First-principles data

## H_i near the a-HfO2/a-In3GaZn2O8 interface, host a-In3GaZn2O8, depth from interface 2: 7.0 Å, bonded neighbors: 1 O at q = +1, 2 In at q = -1
r²SCAN results
remark: one site in one model; shallow levels aren't counted
thermodynamically stable charge state for all Fermi levels in the gap of amorphous In3GaZn2O8: 1 e

## vacant O site near the boundary between non-crystalline Al2O3 and non-crystalline In3GaZn2O8, 0.4 Å from interface 2 on the amorphous Al2O3 side
HSE06 results
remark: one site in one model; shallow levels aren't counted; a nearby site is lower; a lower state of another sort isn't counted; includes a wider rearrangement of the stack; a lower structure may be missing
thermodynamically stable charge state for all Fermi levels in the gap of amorphous In3GaZn2O8: 2 e